DFT (r2SCAN) predicts that Ta2WRh (P4/mmm) has a wavelength of the dip in reflectivity of 700 nm and a dip reflectance of 58 %.

DFT (r2SCAN) gives HfTa3N6 (P21/m) a wavelength of the dip in reflectivity of 710 nm and a dip reflectance of 25 %.

DFT (r2SCAN) predicts that CePrN2 (R-3m) has a wavelength of the dip in reflectivity of 520 nm and a dip reflectance of 22 %.

DFT (r2SCAN) gives Sc2HfS4 (Cmmm) a wavelength of the dip in reflectivity of 560 nm and a dip reflectance of 7 %.

DFT (r2SCAN) predicts that MoN (Pm-3m) has a wavelength of the dip in reflectivity of 520 nm and a dip reflectance of 48 %.

DFT (r2SCAN) gives Co5Si (P4/mmm) a wavelength of the dip in reflectivity of 440 nm and a dip reflectance of 52 %.

r2SCAN+rVV10 predicts that NbTeSe2 (P2/m) has a wavelength of the dip in reflectivity of 410 nm and a dip reflectance of 29 %.

DFT (r2SCAN) predicts that Y2RuGa4Ge2 (I4/mmm) has a wavelength of the dip in reflectivity of 470 nm and a dip reflectance of 42 %.

r2SCAN+rVV10 predicts that Sr3GeN (Pm-3m) has a wavelength of the dip in reflectivity of 680 nm and a dip reflectance of 10 %.

DFT (r2SCAN) predicts that Sc4Pd3 (R-3m) has a wavelength of the dip in reflectivity of 460 nm and a dip reflectance of 25 %.

DFT (r2SCAN) predicts that Ba2Sn3Sb (Fmmm) has a wavelength of the dip in reflectivity of 630 nm and a dip reflectance of 41 %.

DFT (r2SCAN) gives YHfRhIr (F-43m) a wavelength of the dip in reflectivity of 430 nm and a dip reflectance of 31 %.

DFT (r2SCAN) predicts that WNi4Pt (F-43m) has a wavelength of the dip in reflectivity of 720 nm and a dip reflectance of 66 %.

DFT (r2SCAN) gives Ba3Zn3Ge2 (Cmcm) a wavelength of the dip in reflectivity of 390 nm and a dip reflectance of 38 %.

DFT (r2SCAN) predicts that TaGe2 (I4/mmm) has a wavelength of the dip in reflectivity of 580 nm and a dip reflectance of 52 %.

DFT (r2SCAN) gives La6CoNiAg2 (R-3) a wavelength of the dip in reflectivity of 420 nm and a dip reflectance of 46 %.